| compound | space group | method | result |
|---|---|---|---|
| TiNb7N8 | Pmm2 | DFT-r2SCAN | lattice constant a 2.965 Å; lattice constant b 11.05 Å; lattice constant c 5.140 Å |
| Al5P3As2 | R3m | DFT-r2SCAN | hole mass (harmonic mean over directions) 0.331 m_e |